Simulation summary

PBEsol on HSE06 geometries run on 4H-carborundum (P63mc), vanadium at the silicon position neighboring fluorine at the carbon position, 4H polytype, charge +2, spin 1, on the hexagonal site of C and the quasi-cubic site of Si, about C1 symmetry, nucleus: F with 1 Si at 1.86 Å and 1 V at 2.06 Å, part of the defect, 2.06 Å from the atom with the most spin (remark: in a test radical the isotropic part was over 25% off the all-electron value) finished: a_iso(¹⁹F) = 60.2 MHz, ¹⁹F dipolar hyperfine coupling T (A∥ = A_iso + 2T) = -12.1 MHz